Simulation summary

amorphous InGaZnO4 quenched at 3 K/ps, Zn atom (bonded to 4 O; to 5 O without the defect; 2.49 Å from the defect) at an O vacancy holding one H (charge -1; as H on metal; the missing O was bonded to 1 In, 1 Ga and 2 Zn; nearest metals Ga at 1.7 Å, Zn at 1.9 Å, In at 2.4 Å, Zn at 2.5 Å and Ga at 3.5 Å) | r²SCAN (remark: not checked against measurements; a learned potential made the glass; it may ionize in a larger cell; metals trap two of the electrons, and in HSE06 such forms are almost never as stable as charge +1; without the cell's charged background, about 0.2 eV higher per unit of positive charge; with the core hole its sign may differ) | initial-state Zn 1s binding-energy shift (relative to its element's mean in the defect-free film) 0.14 eV | initial-state Zn 1s binding-energy shift (relative to the same atom without the defect) 0.29 eV